Within r2SCAN+rVV10, the niobium molybdenum selenide Nb2Mo3Se10 (space group Cm) is found to have a DOS within ~0.4 eV of EF of 0.282 states/eV per atom.
the tantalum hafnium carbide TaHfC2 (space group C2/m) was studied in rVV10, where its DOS within ~0.4 eV of EF equals 0.272 states/eV per atom.
Ca3NiVO6 (space group R-3c) was studied in mTASK, where its DOS within ~0.4 eV of EF equals 0.235 states/eV per atom, its near-EF spin polarization equals 99.41 % and its largest atomic spin magnetic moment equals 1.677 Bohr magnetons.
Cr4SiN3 (space group P63/mmc) was studied in r²SCAN (remark: not the ground state), where its DOS within ~0.4 eV of EF equals 0.383 states/eV per atom, its near-EF spin polarization equals 43.92 % and its largest atomic spin magnetic moment equals 2.819 Bohr magnetons.
Within GGA-PBEsol, the zirconium nickel germanide ZrNi3Ge2 (space group P63/mmc) (in the TiNi3Ge2 lattice) is found to have a DOS within ~0.4 eV of EF of 0.562 states/eV per atom.
Within GGA-PBEsol, Si5Ge6C (space group Pm) is found to have a DOS within ~0.4 eV of EF of 0.085 states/eV per atom.
Within GGA-PBEsol, NpCu4Al8 intermetallic (space group I4/mmm) ((001)-plane biaxial strain: +1.5%) (remark: doubtful) is found to have a DOS within ~0.4 eV of EF of 0.674 states/eV per atom and a near-EF spin polarization of 56.58 %.
pyrite-type manganese ditelluride was studied in r2SCAN+rVV10, where its DOS within ~0.4 eV of EF equals 0.387 states/eV per atom, its largest atomic spin magnetic moment equals 4.403 Bohr magnetons and its total energy with respect to the R-3m structure equals 31.46 meV per atom. When it is measured, the ordered moment is 5 μB (pyrite, for Mn).
HfScRu (space group Pmmm) (+1.5% uniaxial strain along [010]) was studied in GGA-PBEsol, where its DOS within ~0.4 eV of EF equals 0.803 states/eV per atom, its strain energy equals 1.844 meV per atom and its σ_uniaxial (tensile > 0) equals 2.212 GPa.
Within r²SCAN, the tantalum cobalt selenide TaCoSe5 (space group Cmcm) is found to have a DOS within ~0.4 eV of EF of 0.567 states/eV per atom.
Within GGA-PBEsol, Cd5SnSTeSe4 (space group Cm) is found to have a DOS within ~0.4 eV of EF of 0.122 states/eV per atom.
the cesium neptunium silver sulfide CsNpAgS3 (space group Cmcm) ((001)-plane biaxial strain: +3.6%) was studied in DFT-LDA, where its DOS within ~0.4 eV of EF equals 1.100 states/eV per atom, its near-EF spin polarization equals 99.99 % and its largest atomic spin magnetic moment equals 3.208 Bohr magnetons.
Within r²SCAN, Ni5CuSb2 (space group R-3m) (R-3m order with 100% unlike pairs) is found to have a DOS within ~0.4 eV of EF of 0.571 states/eV per atom.
Within DFT-LDA, KFeO3 (space group Pm-3m) (spins parallel) is found to have a DOS within ~0.4 eV of EF of 0.566 states/eV per atom, a near-EF spin polarization of 5.81 % and a largest atomic spin magnetic moment of 2.183 Bohr magnetons.
Within GGA-PBEsol, the titanium rhenium sulfide TiReS4 (space group P-3m1) (at a pressure of 4 GPa) is found to have a DOS within ~0.4 eV of EF of 0.640 states/eV per atom and a largest atomic spin magnetic moment of 0.000 Bohr magnetons.
the barium calcium ruthenium oxide Ba2CaRu3O9 (space group R-3m) (in the Ba2SrRu3O9 lattice) was studied in GGA-PBEsol, where its DOS within ~0.4 eV of EF equals 0.591 states/eV per atom.
Mn2PtAl3 intermetallic (space group Pmmm) (moments alternating up-down-up-down) was studied in DFT-LDA, where its DOS within ~0.4 eV of EF equals 0.621 states/eV per atom and its largest atomic spin magnetic moment equals 1.699 Bohr magnetons.
Sc3Sb2Te (space group P63/mmc) (ε_[1-100] = +2%, uniaxial) was studied in r²SCAN, where its DOS within ~0.4 eV of EF equals 0.420 states/eV per atom, its strain energy equals 2.682 meV per atom and its σ_uniaxial (tensile > 0) equals 1.740 GPa.
Mo2Re2S5TeSe2 (space group Pm) (+1.5% uniaxial strain along [100], other dimensions held) was studied in r2SCAN+D3(BJ), where its DOS within ~0.4 eV of EF equals 0.416 states/eV per atom, its strain energy equals 1.990 meV per atom and its σ_uniaxial (tensile > 0) equals 2.001 GPa.
Within TM, the scandium indium nitride Sc3InN2 (space group P63/mmc) is found to have a DOS within ~0.4 eV of EF of 0.332 states/eV per atom.
Cd5S2Se2Te (space group P1) (Cm-type order, 47% pairs of dissimilar atoms) was studied in r²SCAN (remark: doubtful: this method may have relaxed the cell to another structure than the given one), where its DOS within ~0.4 eV of EF equals 0.095 states/eV per atom and its energy relative to the C2/m ordering equals 0.138 meV per atom.
the palladium platinum bismuth oxide PdPtBi2O8 (space group P2/m) ((100)-plane biaxial strain: +1%) was studied in r²SCAN, where its DOS within ~0.4 eV of EF equals 0.344 states/eV per atom.
Ti5Pb3 (space group P63/mcm) was studied in mBEEF, where its DOS within ~0.4 eV of EF equals 0.948 states/eV per atom.
Within mBEEF, the ruthenium aluminum carbide RuAlC (space group P21/m) is found to have a DOS within ~0.4 eV of EF of 0.316 states/eV per atom.